According to an NMR calculation (GIPAW in r²SCAN-L, calibrated on measured shifts), BaXeF8 (space group P422) (element: F) has a mean shift of ¹⁹F of 163 ppm.